First-principles data

At the DFT (PBE) level, Sb substituting for Te in a sheet of MoTe2 (4.17% Sb) (remark: doubtful) shows a work function of 4.84 eV. According to DFT (PBE), the (110) surface of CoNiSi2 (space group Pmm2) (8.6 Å film) has a work function of 4.75 eV. According to DFT (PBE), the (001) surface plane of TiN (titanium(III) nitride) (14.9 Å thick film) has a work function of 2.88 eV. In the lab, TiN (Fm-3m) shows a work function of 4.6 eV. According to DFT (PBE), the (100) surface plane of TiSe (titanium(II) selenide) (space group #62) (12.8 Å thick film) has a work function of 4.54 eV. At the optB88-vdW level, an atomically thin sheet of TaMoSe₄ (tantalum molybdenum selenide) (space group #8) (2L) shows a work function of 5.62 eV. According to optB88-vdW, the (100) surface of Zr2Ga (space group I4/mcm) (13.2 Å film) has a work function of 2.87 eV. According to DFT (PBEsol), the La_Ta defect in a sheet of TaWS₄ (tantalum tungsten sulfide) (sublattice concentration 1/6) has a work function of 5.85 eV. According to PW91, the (100) surface plane of YNi₂Si₂ (yttrium nickel silicide) (space group #139) (6.0 Å thick film) has a work function of 4.21 eV. According to rev-vdW-DF2, an atomically thin sheet of Hf₂SSe₂Te (space group #6) (2L) (remark: doubtful) has a work function of 5.09 eV. According to r2SCAN meta-GGA, the (10-10) surface of Zr2AlN (space group P63/mmc) (11.3 Å film) has a work function of 3.90 eV. At the DFT-LDA level, the (001) surface plane of Li-Zn compound LiZn (space group #227) (5.9 Å thick film) shows a work function of 3.43 eV. According to DFT-LDA, an atomically thin sheet of CdI2-type iron dibromide (4L) has a work function of 5.14 eV.